First-principles data

crystal, space group, system, theory, volume [Å³ per atom]
AlSnO3, P-31m, -, MS-B86bl, 14.2
CsRbNa₂Ti₂O₆, No. 38, "ε_[100] = +3.6%, uniaxial", MACE-MPA-0 (machine-learned potential), 16.4
Cd3PbSeTe3, R3m, -, r2SCAN, 36.1
Ca₂P (calcium phosphide), No. 141, -, PBEsol, 32.5